compound, system, functional, remark, log10 of the Ru(0001)/Si₃N₄ uptake rate ratio at 150 °C, log10 of the Ru(0001)/Si₃N₄ uptake rate ratio at 250 °C, log10 of the Ru(0001)/Si₃N₄ uptake rate ratio at 350 °C
bare Ru(0001) versus amorphous Si3N4 with 4.3 NH2 and 4.3 NH per nm², "initial uptake of bis(2,4-dimethylpentadienyl)ruthenium after the inhibitor acetic acid (100 Pa; a full layer wherever it stays), precursor at 10 Pa", transition-state theory on r²SCAN+rVV10 (no better than guessing on published processes), "this method missed its lab check on sticking probabilities; first steps on ideal surfaces, not a film's selectivity; one patch of a glass that a learned potential made; the slab has a lower form; this approach missed its lab check on selectivity; uptake on Ru(0001) is rough; uptake on Si3N4 is rough", -13.8, -11.3, -9.5